First-principles data

## face-centered cubic Co, (001) face, t$_{film}$ = 3.5 Å
PBE results
avg. NN distance r$_{NN}$: 2.371 Å
slab thickness d between the centres of the outermost atoms: 1.593 Å
shortest interatomic distance d$_{min}$: 2.371 Å

## NiVF [R3m, no. 160], (11-20) face, t$_{film}$ = 6.6 Å
PBE results
avg. NN distance r$_{NN}$: 2.130 Å
slab thickness d between the centres of the outermost atoms: 5.812 Å
shortest interatomic distance d$_{min}$: 1.992 Å

## CoPtOSe [R3m, no. 160], (11-20) face, t$_{film}$ = 7.9 Å
PBE results
avg. NN distance r$_{NN}$: 2.032 Å
slab thickness d between the centres of the outermost atoms: 6.822 Å
shortest interatomic distance d$_{min}$: 1.854 Å

## AuCoSi$_2$ [Pmc2$_1$, no. 26], (010) face, t$_{film}$ = 6.0 Å
PBE results
avg. NN distance r$_{NN}$: 2.330 Å
slab thickness d between the centres of the outermost atoms: 4.727 Å
shortest interatomic distance d$_{min}$: 2.261 Å

## Cu$_2$CaSi$_2$ [I4/mmm, no. 139], (100) face, t$_{film}$ = 8.1 Å
PBE results
avg. NN distance r$_{NN}$: 2.494 Å
slab thickness d between the centres of the outermost atoms: 6.369 Å
shortest interatomic distance d$_{min}$: 2.344 Å

## PtRh [P4/mmm, no. 123], (110) face, t$_{film}$ = 9.6 Å
PBEsol results
avg. NN distance r$_{NN}$: 2.677 Å
slab thickness d between the centres of the outermost atoms: 7.599 Å
shortest interatomic distance d$_{min}$: 2.661 Å

## sederholmite (NiSe), (10-10) face, t$_{film}$ = 9.4 Å
LDA results
avg. NN distance r$_{NN}$: 2.404 Å
slab thickness d between the centres of the outermost atoms: 8.195 Å
shortest interatomic distance d$_{min}$: 2.392 Å

## W4Mo [Fmmm], (010) surface, 6.8 Å film
PBE results
avg. NN distance r$_{NN}$: 2.691 Å
slab thickness d between the centres of the outermost atoms: 4.355 Å
shortest interatomic distance d$_{min}$: 2.682 Å

## HfSeTe [P3m1, no. 156], ultrathin sheet, 1 layer thick
PBE+D3(BJ) results
avg. NN distance r$_{NN}$: 2.738 Å
thickness between the outermost atoms: 3.362 Å
lattice parameter a: 3.817 Å

## ordered Hf$_{0.5}$Zr$_{0.5}$ [P-6m2, no. 187], (11-20) face, t$_{film}$ = 16.1 Å
PBE results
avg. NN distance r$_{NN}$: 3.088 Å
slab thickness d between the centres of the outermost atoms: 14.20 Å
shortest interatomic distance d$_{min}$: 3.005 Å

## LiMg2Sn [Cm], (010) surface, 10.0 Å film
LDA results
avg. NN distance r$_{NN}$: 2.898 Å
slab thickness d between the centres of the outermost atoms: 8.447 Å
shortest interatomic distance d$_{min}$: 2.856 Å

## beta-MoTe$_2$, ultrathin sheet, 2L
PBE+D3(BJ) results
avg. NN distance r$_{NN}$: 2.725 Å
thickness between the outermost atoms: 10.73 Å
mean layer spacing: 6.630 Å

## In8Te2Se5S [Pm], sheet, 2 layers
PBE+D3(BJ) results
avg. NN distance r$_{NN}$: 2.665 Å
thickness between the outermost atoms: 14.23 Å
mean layer spacing: 8.435 Å

## Re [P6$_3$/mmc, no. 194], (10-10) face, t$_{film}$ = 9.6 Å
PBE results
avg. NN distance r$_{NN}$: 2.679 Å
slab thickness d between the centres of the outermost atoms: 8.533 Å
shortest interatomic distance d$_{min}$: 2.655 Å

## Na6ZnSn2 [C2/m], (010) surface, 10.9 Å film
PBEsol results
avg. NN distance r$_{NN}$: 2.916 Å
slab thickness d between the centres of the outermost atoms: 8.464 Å
shortest interatomic distance d$_{min}$: 2.553 Å

## wurtzite ZnSe [P6$_3$mc, no. 186], (10-10) face, t$_{film}$ = 14.0 Å
r2SCAN results
avg. NN distance r$_{NN}$: 2.411 Å
slab thickness d between the centres of the outermost atoms: 11.95 Å
shortest interatomic distance d$_{min}$: 2.327 Å